Calculated properties

Formula & Space group & System & Theory & Remark & Result \\
\hline
YNi2Ga & P63/mmc & - & GGA-PBEsol & - & density of states within about 0.4 eV of the Fermi energy 0.599 states/eV per atom \\
Fe4PtNi & Pmmm & (110) surface, 4.2 Å film & r²SCAN & doubtful & density of states within about 0.2 eV of the Fermi energy 0.789 states/eV per atom; spin polarization ratio near the Fermi energy -54.01 %; largest single-site spin moment (m_max) 3.198 Bohr magnetons \\
Ta3Mo intermetallic & Fm-3m, no. 225 & (110)-oriented surface, 6.9 Å thick layer & EAM (force field) & - & E_surf 2.1 J/m² \\
nickel antimonide (NiSb2) & Pa-3, no. 205 & (001)-oriented surface, 6.2 Å thick layer & HSE & - & calculated bandgap 0.0 eV \\
sodium iron hydride (NaFeH3) & P6_3/mmc, no. 194 & - & GGA-PBEsol & - & cell length a 5.022 Å; c-axis length 4.538 Å; density 2.743 g/cc; avg. NN distance rNN 1.852 Å; separation of the closest pair of atoms 1.685 Å \\
Ta3Cr & - & (110) film, about 9 Å thick, with W for the outermost Cr & r²SCAN & - & work function φ 4.9 eV \\
MoCo2 intermetallic & Cmcm, no. 63 & (001)-oriented surface, 6.1 Å thick layer & HSE & - & calculated bandgap 0.0 eV \\
yttrium iron germanide (YFeGe) & I4/mmm, no. 139 & Zn_Ge center, 1 of 10 replaced & GGA-PBEsol & - & substitution energy E_sub 1.7 eV \\
Cu3Au-type Pt3In & - & Au_In center, 1 of 8 replaced & GGA-PBEsol & - & density of states within about 0.4 eV of the Fermi energy 0.774 states/eV per atom \\
Cd2Hg2SeTe3 & Pmm2 & As substituting for Te (site 1 of 2), 1 in 12 & HSE & - & calculated largest spacing between adjacent energy levels near the Fermi level 0.523 eV; calculated energy gap between occupied and unoccupied states 0.000 eV \\
CaNi2In2 intermetallic & C2/m, no. 12 & (110)-oriented surface, 11.1 Å thick layer & rev-vdW-DF2 & - & work function φ 4.3 eV \\
Ag2HgSiSSe3 & Cm, no. 8 & As_S center, 1 of 4 replaced & r²SCAN & - & substitution energy E_sub 1.5 eV \\
Y2PtIn intermetallic & P4/mmm, no. 123 & - & GGA-PBEsol & - & lowest zone-center optical phonon frequency (negative if imaginary) 72.10 cm^-1 \\
Co5Pd2 intermetallic & C2/m, no. 12 & (100)-oriented surface, 8.4 Å thick layer & DFT-LDA & - & density of states within about 0.2 eV of the Fermi energy 1.265 states/eV per atom; spin polarization ratio near the Fermi energy -73.77 %; largest single-site spin moment (m_max) 1.861 Bohr magnetons \\
Na3LiO4 & Cm & - & GGA-PBEsol & - & mean high-frequency relative permittivity 2.543; directionally averaged long-wavelength refractive index 1.595 \\
Ru2IrNiAl4 intermetallic & Pmm2, no. 25 & - & mBEEF & - & density of states within about 0.4 eV of the Fermi energy 0.236 states/eV per atom \\